Computed values

amorphous InGaZnO4 of low density (5.24 g/cm³), O atom (bonded to 1 In, 1 Ga and 1 Zn; 3.87 Å from the defect) at an O vacancy holding two H (charge +2; as one H on metal and a hydroxyl; the missing O was bonded to 2 Ga and 1 Zn; nearest metals Ga at 1.9 Å, Ga at 1.9 Å, Zn at 2.6 Å, In at 3.6 Å and Ga at 3.8 Å) by HSE06 on r2SCAN geometries (remark: such values missed their lab check; a learned potential made the glass) -> ¹⁷O C_Q 5.37 MHz